net reaction MoO2Cl2(gas) + 3 CH3CH2OH(gas) → Mo(solid) + 3 CH3CHO(gas) + 2 HCl(gas) + 2 H2O(gas) / optB88-vdW//rev-vdW-DF2 (remark: this method missed its lab check, putting depositions too far uphill) / electronic reaction energy 3.36 eV / reaction free energy with each gas at 1 bar (200 °C) 0.85 eV / reaction free energy with each gas at 1 bar (300 °C) 0.42 eV / reaction free energy with each gas at 1 bar (400 °C) -0.02 eV
reaction IrCl(CO)3(g) + 1/2 H2(g) → Ir(s) + 3 CO(g) + HCl(g) / RPBE//rev-vdW-DF2 (remark: this method missed its lab check, putting depositions too far uphill) / electronic reaction energy 2.04 eV / reaction free energy with each gas at 1 bar (200 °C) 0.26 eV / reaction free energy with each gas at 1 bar (300 °C) -0.08 eV / reaction free energy with each gas at 1 bar (400 °C) -0.42 eV
reaction 3 CoSi(s) + Si3H8(g) → 3 CoSi2(s) + 4 H2(g) / rev-vdW-DF2 (remark: not checked against measurements) / electronic reaction energy -1.36 eV / reaction free energy with each gas at 1 bar (200 °C) -2.82 eV / reaction free energy with each gas at 1 bar (300 °C) -3.09 eV / reaction free energy with each gas at 1 bar (400 °C) -3.36 eV
reaction Ru(C2H5)Cp(CO)2(g) + 2 CH3OH(g) → Ru(s) + 7/2 C2H4(g) + 2 HCHO(g) + 2 CO(g) / optB88-vdW//rev-vdW-DF2 (remark: this method missed its lab check, putting depositions too far uphill) / electronic reaction energy 4.64 eV / reaction free energy with each gas at 1 bar (200 °C) 0.85 eV / reaction free energy with each gas at 1 bar (300 °C) 0.16 eV / reaction free energy with each gas at 1 bar (400 °C) -0.51 eV
reaction Rh(C2H4)2(acac)(g) + 3 (CH3)2NNH2(g) → Rh(s) + 3 CH3NCH2(g) + 2 C2H4(g) + 3 HCN(g) + 2 CO(g) + 13/2 H2(g), acac: acetylacetonate / rev-vdW-DF2 (remark: this method missed its lab check, putting depositions too far uphill) / electronic reaction energy 8.90 eV / reaction free energy with each gas at 1 bar (200 °C) -1.81 eV / reaction free energy with each gas at 1 bar (300 °C) -3.62 eV / reaction free energy with each gas at 1 bar (400 °C) -5.45 eV
the reaction Ru(C6H6)(chd)(g) + Al(CH3)3(g) → RuAl(s) + chd(g) + 25/21 C6H6(g) + 3/14 H2(g) + 13/7 CH4(g), chd: 1,3-cyclohexadiene / rev-vdW-DF2 (remark: this method missed its lab check, putting depositions too far uphill) / electronic reaction energy -2.91 eV / reaction free energy with each gas at 1 bar (200 °C) -4.07 eV / reaction free energy with each gas at 1 bar (300 °C) -4.30 eV / reaction free energy with each gas at 1 bar (400 °C) -4.53 eV
reaction 4 CuAl2(s) + [CuI]3(g) → AlI3(s) + 7 CuAl(s) / rev-vdW-DF2 (remark: this method missed its lab check, putting depositions too far uphill) / electronic reaction energy -4.59 eV / reaction free energy with each gas at 1 bar (200 °C) -3.45 eV / reaction free energy with each gas at 1 bar (300 °C) -3.22 eV / reaction free energy with each gas at 1 bar (400 °C) -3.00 eV
reaction [RuCl2(CO)3]2(g) → 2 Ru(s) + 3 C(s) + 3 CO2(g) + 2 Cl2(g) / rev-vdW-DF2 (remark: this method missed its lab check, putting depositions too far uphill) / electronic reaction energy 2.17 eV / reaction free energy with each gas at 1 bar (200 °C) -0.09 eV / reaction free energy with each gas at 1 bar (300 °C) -0.54 eV / reaction free energy with each gas at 1 bar (400 °C) -0.97 eV